With HSE03, we obtain for Pt5 Zn3 (Pbam) a density of states within about 0.4 eV of the Fermi level of 0.410 states/eV per atom.

With r²SCAN, we obtain for zinc-blende boron phosphide a hole mass (harmonic mean over directions) of 0.265 m_e.